First-principles data

ordered CdS₀.₂₅Se₀.₂₅Te₀.₅ (P4̄m2), neutral Te_Se, supercell size: 32 atoms, reference: pure elements | r2SCAN+SOC (remark: doubtful: it includes the strain energy of another functional's geometry) | formation enthalpy: 0.4 eV
BaB6 (Pm-3m), neutral B interstitial, 28-atom cell, B-rich | SG4 (remark: doubtful: it includes the strain energy of another functional's geometry) | formation enthalpy: 3.6 eV
TiNbWRu (Pmmm), neutral W_Nb, supercell size: 32 atoms, reference: pure elements | PBEsol | formation enthalpy: 0.3 eV
Mo2VSnS8 (P3m1), neutral Mo vacancy (site 1 of 2), 36-atom cell, from the pure elements | PET-OMat-S (machine-learned potential) (remark: doubtful: it includes the strain energy of another functional's geometry) | formation enthalpy: 5.8 eV
Ge7S2Se2Te3 (Cm), neutral Cu interstitial, 56-atom cell, from the pure elements | LDA (remark: doubtful: it includes the strain energy of another functional's geometry) | formation enthalpy: 1.3 eV
K₄Hf₅O₁₂ (P3̄m1), neutral V_K (site 2 of 2), supercell size: 42 atoms, reference: pure elements | PBEsol | formation enthalpy: 4.4 eV
ordered SnS₀.₅Se₀.₅ (R3m), neutral V_Sn (next to 3 S), supercell size: 28 atoms, reference: pure elements | PET-MAD-S 1.6 (machine-learned potential) (remark: doubtful: it includes the strain energy of another functional's geometry) | formation enthalpy: 0.7 eV
NbWIrO₉ (P3), neutral Wᵢ, supercell size: 36 atoms, reference: pure elements | r²SCAN (remark: doubtful) | formation enthalpy: -7.7 eV
Si₅C₃ (I4̄2m), neutral Siᵢ, 32-atom simulation cell, C-rich chemical potentials | WC (remark: doubtful: it includes the strain energy of another functional's geometry) | formation enthalpy: 4.8 eV
ruthenium(III) bromide (RuBr₃) (P6₃/mcm), neutral Cuᵢ, 24-atom simulation cell, Ru-rich chemical potentials | BEEF-vdW (remark: doubtful: it includes the strain energy of another functional's geometry) | formation enthalpy: 0.3 eV
MgZnGe3O8 (Cm), neutral H interstitial, 26-atom cell, from the pure elements | PET-OMat-S (machine-learned potential) | formation enthalpy: 0.7 eV
Ba₃AlSn₂O₉ (P3̄m1), neutral V_O (next to 2 Sn), supercell size: 30 atoms, reference: pure elements | HSE06 (remark: doubtful: it includes the strain energy of another functional's geometry) | formation enthalpy: -0.8 eV
TiPdIn (P63/mmc), neutral Pd-on-Ti antisite, 36-atom cell, from the pure elements | PBEsol | formation enthalpy: -0.1 eV
ordered W₀.₇₅Mo₀.₂₅Se₁.₅Te₀.₅ (Imm2), neutral Mo_Te, supercell size: 24 atoms, reference: pure elements | HSE06 (remark: doubtful: it includes the strain energy of another functional's geometry) | formation enthalpy: 4.3 eV
Ba₂Pd₆SiP (R3̄m), neutral Pᵢ, supercell size: 30 atoms, reference: pure elements | HSE06 (remark: doubtful: it includes the strain energy of another functional's geometry) | formation enthalpy: 0.4 eV
Ni₂H (P3̄m1), neutral Cᵢ, 27-atom simulation cell, Ni-rich chemical potentials | HSE06 (remark: doubtful: it includes the strain energy of another functional's geometry) | formation enthalpy: 0.0 eV
ordered In₀.₇₅Al₀.₂₅P₀.₇₅Sb₀.₂₅ (Pm), neutral Al_In (next to 4 P), supercell size: 32 atoms, reference: pure elements | MACE-MPA-0 (machine-learned potential) | formation enthalpy: -0.3 eV
CuGePSe (R3m), neutral Se_Cu, supercell size: 28 atoms, reference: pure elements | PBEsol | formation enthalpy: 2.2 eV
Sr₂LaRh (Cm), neutral Rhᵢ, supercell size: 36 atoms, reference: pure elements | PBEsol (remark: doubtful: it relaxed to a cell whose proportions differ from the given one's by over 8%) | formation enthalpy: -1.0 eV
Zn2BiSbO6 (R-3), neutral Zn-on-Sb antisite, 40-atom cell, from the pure elements | PET-OMAD-S (machine-learned potential) | formation enthalpy: 4.0 eV
Hf2ZrNbN4 (P4/mmm), neutral Hf vacancy, 32-atom cell, from the pure elements | PET-OMat-S (machine-learned potential) | formation enthalpy: 2.3 eV
FGT (Fe₃GeTe₂) (P6₃/mmc), neutral V_Te, supercell size: 36 atoms, reference: pure elements | rVV10 | formation enthalpy: 1.7 eV
Sc₂IrAg (Fm3̄m), neutral V_Ag, supercell size: 32 atoms, reference: pure elements | r²SCAN | formation enthalpy: 0.4 eV
AlB₄N₅ (I4̄), neutral Oᵢ, supercell size: 30 atoms, reference: pure elements | LDA (remark: doubtful: it includes the strain energy of another functional's geometry) | formation enthalpy: 2.6 eV